compound & symmetry & system & method & remark & result \\
\hline
ZnB4Sn & Pmmm & at 4 GPa & PBEsol & - & lattice constant a 3.074 Å; lattice constant b 3.701 Å; lattice constant c 5.335 Å; density 6.219 g/cm³; mean distance to the nearest neighbour 2.019 Å; shortest distance from Sn to its first shell of neighbours 2.576 Å \\
InN$_{5}$Sc$_{3}$Y & Cm, No. 8 & biaxially strained by -1% in the (010) plane & PBEsol & - & electron effective mass 0.39 m_e \\
Ca3Ga2N4 & C2/c & on the lattice of Ca3Al2N4 & PBE & - & mean distance to the nearest neighbour 2.109 Å; mean distance from the Ga site to its 4 nearest neighbours 1.994 Å \\
Ge$_{7}$Si$_{5}$ & P3, No. 143 & - & LDA & - & shear modulus (Hill average) 59.58 GPa; Young's modulus (Hill average) 144.4 GPa; elastic constant C11 172.1 GPa; elastic constant C12 46.80 GPa; elastic constant C13 28.92 GPa; elastic constant C33 199.0 GPa \\
BiSbTe$_{3}$ & P3m1, No. 156 & - & HSE06@PBE & - & calculated band gap 0.52 eV \\
ordered Ge$_{0.1875}$Si$_{0.8125}$ & Pm, No. 6 & biaxially strained by +1.5% in the (001) plane & PET-OMat-S (machine-learned potential) & - & volume 21.5 Å³/atom \\
Se$_{6}$Te$_{2}$V$_{3}$Zr & Pm, No. 6 & - & LDA & - & magnetic moment 0.20 μB/atom \\
CRe$_{2}$SiY & Cmcm, No. 63 & under +1.2% shear between [010] and [001] & PBEsol & - & density of states within about 0.2 eV of the Fermi level 0.423 states/eV per atom; energy relative to the unstrained cell 0.597 meV/atom; shear stress 1.015 GPa \\
CCo$_{3}$Li & Pm$\bar{3}$m, No. 221 & - & PBE & - & density of states within about 0.2 eV of the Fermi level 1.003 states/eV per atom; spin polarisation near the Fermi level -81.54 %; largest spin moment on one atom 0.721 μB; shear modulus (Hill average) 92.42 GPa; Young's modulus (Hill average) 237.4 GPa; elastic constant C11 392.6 GPa \\
BiTeI & - & sheet, -1% biaxial strain in its plane & PBEsol & doubtful & ionization potential 5.83 eV \\
WN (tungsten mononitride) & P6$_{3}$mc, No. 186 & biaxially strained by -2.4% in the (0001) plane & PBE & - & lowest optical phonon at the zone centre (negative if imaginary) 76.83 cm⁻¹ \\
Ge$_{2}$NiPd & Pmc2$_{1}$, No. 26 & biaxially strained by -3% in the (001) plane & WC & - & density of states within about 0.2 eV of the Fermi level 0.294 states/eV per atom \\